At the MACE-MPA-0 (machine-learned potential) level, Ta4NbW3Ir2 (Amm2) shows a highest zone-centre vibration of the computed cell of 208.3 cm⁻¹.

At the HSE06 level, a (001) thin film of La2SnO (thickness ≈ 9 Å, indices referred to the ordered cell, Lu substituted for the outermost La) (remark: doubtful) shows a work function of 3.99 eV.

According to SevenNet-l3i5 (machine-learned potential), a neutral Sc vacancy (site 1 of 5) in Y3Sc5N8 (Cm) (32-atom host supercell, chemical potentials taken from the elemental phases) has a formation energy of 8.06 eV.

At the r2SCAN level, Y2Zn3Ge (Fmmm) shows a density of states within about 0.4 eV of the Fermi level of 0.488 states/eV per atom.

At the PBEsol level, a Cr-for-Mo substitution in beta-Mn-type Mo3Al2C (1/12 substitution) shows a substitution energy of 0.16 eV.

According to r2SCAN, a neutral In vacancy in ordered In0.25Ga0.75N (P-4m2) (supercell size: 32 atoms) has a net spin moment of the cell of 3 μB and a largest spin moment on one atom of 0.581 μB.

At the r²SCAN+SOC level, Li2CaAg2As2 (R-3m) shows a density of states within about 0.2 eV of the Fermi level of 0.074 states/eV per atom.

According to r²SCAN+rVV10, Fe5BrO8 (Pmm2) (dopants on mutually distant sites) (remark: doubtful: the cell isn't fully relaxed) has a density of states within about 0.4 eV of the Fermi level of 0.383 states/eV per atom, a spin polarisation near the Fermi level of -76.34 %, a net spin moment of the cell of 33.82 μB and a largest spin moment on one atom of 3.991 μB.

At the MACE-MPA-0 (machine-learned potential) level, a neutral Ni vacancy (next to 2 Fe, 8 Ni and 2 Pt) in MnFePt2Ni12 (P4/mmm) (32-atom host supercell, chemical potentials taken from the elemental phases) shows a formation energy of 1.52 eV.

According to HSE06, a Cu-for-Hf substitution in scheelite-type HfGeO4 (1/8 substitution) (remark: doubtful: it includes the strain energy of another functional's geometry) has a substitution energy of 14.39 eV.

At the N12 level, the Ti6Ta2Mo(0001) surface (P-3) (11.2 Å thick) (remark: doubtful: the cells may differ in a second way, such as a distortion that only some of them made, so their differences needn't come from the stated change) shows a density of states within about 0.2 eV of the Fermi level of 1.687 states/eV per atom.

At the HSE06 level, the LuCuAs2(1 0 0) surface (P4/nmm) (9.5 Å thick) shows a calculated band gap of 0.00 eV.

According to r²SCAN+rVV10, the Ge5Si(0 0 1) surface (P2_1) (11.8 Å thick hydrogen-passivated film) (remark: doubtful: it includes the strain energy of another functional's geometry) has a surface energy relative to the bulk and H2 molecules of 0.465 J/m².

At the PBEsol level, Li2ScSbS4 (P2/m) shows a bulk modulus of 54 GPa.

According to r²SCAN+D3(BJ)-ATM, Ba4Sr4Ca5 (I4/m) has a density of states within about 0.4 eV of the Fermi level of 1.392 states/eV per atom.

According to r2SCAN, the Sc2In2S(11-20) surface (R-3m) (7.0 Å thick) has a surface energy of 0.90 J/m².

According to rev-vdW-DF2, a sheet of AuPS2 (Pm) (1 layer) has a calculated band gap of 0.77 eV.

At the r2SCAN level, a neutral Al vacancy in Y3MnAl3Ge2 (P-62m) (supercell size: 27 atoms) (remark: not the ground state) shows a density of states within about 0.4 eV of the Fermi level of 0.433 states/eV per atom, a spin polarisation near the Fermi level of -27.70 %, a net spin moment of the cell of 8.29 μB and a largest spin moment on one atom of 3.492 μB.

According to SG4, the (001) surface of Y2GeSb (Cmcm) (8.2 Å film) has a density of states within about 0.2 eV of the Fermi level of 0.462 states/eV per atom.

According to GW (G0W0@PBEsol), ordered Si0.5Ge2.5N4 (Pm) has a calculated widest gap near the Fermi level of 4.173 eV and a calculated gap between filled and empty levels of 4.173 eV.

According to HSE06+D3(BJ), Pd3Nb6S16Br2 (Cm) (close dopant pair) (remark: doubtful: it includes the strain energy of another functional's geometry) has an interaction energy of the pair (negative for attraction) of -0.211 eV.

According to LDA, a Cu-for-Ge substitution in A15 Mo3Ge (Pm-3n) (1/8 substitution) (remark: doubtful: it includes the strain energy of another functional's geometry) has a substitution energy of 0.89 eV.

At the PBEsol level, W substituting for Zr in Zr2Ni2Au (P4/mbm) (1 in 12) shows a substitution energy of 2.05 eV.

At the rev-vdW-DF2 level, a two-dimensional crystal of WMo2Se6 (Cm) (1L) shows a formation energy of -0.57 eV per atom.